{"formula": "Pd at the Cu/β-Si3N4 coincidence phase boundary, (111) plane of Cu against (0001) plane of β-Si3N4", "case": "most stable site, one solute atom per 0.50 nm², matched at 9:1 surface cells, rotated by 0°, Si3N4 strained by -0.3% and -0.3%", "xc": "r2SCAN meta-GGA", "remark": "an idealized interface, with no sites tried inside the Si3N4", "shortest Pd-Cu distance from the solute [Å]": 2.47, "Bader charge of the Pd solute [e]": -0.40, "Voronoi volume of the Pd solute [Å³]": 13.0}
{"formula": "Pd at the Cu(111)/TaN(0001) coincidence interface with Ta-terminated WC-type TaN", "case": "most stable site, one solute atom per 0.66 nm², matched at 4:3 surface cells, rotated by 30°, TaN strained by -0.6% and -0.6%", "xc": "r2SCAN meta-GGA", "remark": "an idealized interface, with no sites tried inside the TaN", "shortest Pd-Cu distance from the solute [Å]": 2.43, "shortest Pd-Ta distance from the solute [Å]": 2.52, "Bader charge of the Pd solute [e]": -0.64, "Hirshfeld magnetic moment of the Pd solute [μB]": 0.00, "Voronoi volume of the Pd solute [Å³]": 13.3}
{"formula": "Pd at the Σ11 (113)[1-10] symmetric tilt grain boundary in fcc Cu", "case": "most stable site, one solute atom per 0.85 nm²", "xc": "r2SCAN meta-GGA", "shortest Pd-Cu distance from the solute [Å]": 2.58, "Bader charge of the Pd solute [e]": -0.40, "Voronoi volume of the Pd solute [Å³]": 12.7}